Calculated properties

- amorphous InGaZnO4, O atom (bonded to 2 In and 1 Ga; 3.06 Å from the defect) at an O vacancy (charge 0; the missing O was bonded to 1 In and 2 Ga; nearest metals Ga at 1.6 Å, Ga at 1.8 Å, In at 2.3 Å, Zn at 2.9 Å and Zn at 3.0 Å): HSE06 on r2SCAN geometries (remark: such values missed their lab check; a learned potential made the glass) nuclear quadrupole coupling constant C_Q of ¹⁷O 4.62 MHz